Calculated properties

| Formula | Space group | System | Method | Remark | Result |
|---|---|---|---|---|---|
| CoNiSi₄ | #166 | (112̄0) face, slab thickness = 3.8 Å | PBEsol | - | average distance from each atom to its closest neighbor 2.285 Å; height difference between the highest and lowest nuclei in the film 2.063 Å; shortest interatomic distance 2.271 Å |
| α-SnO | #129 | free-standing 2D crystal, layer count 3 | r2SCAN+D3(BJ) | - | average distance from each atom to its closest neighbor 2.222 Å; z_max − z_min of the atomic positions 12.03 Å; avg. interlayer spacing 4.847 Å |
| VSe₂ | #164 | free-standing 2D crystal, layer count 4 | PBE+D3(BJ) | not the ground state | average distance from each atom to its closest neighbor 2.473 Å; z_max − z_min of the atomic positions 21.16 Å; avg. interlayer spacing 5.994 Å |
| GaAlTeO6 | P-421m | (100) surface, 6.9 Å film | PBE | - | average distance from each atom to its closest neighbor 1.887 Å; height difference between the highest and lowest nuclei in the film 6.640 Å; shortest interatomic distance 1.780 Å |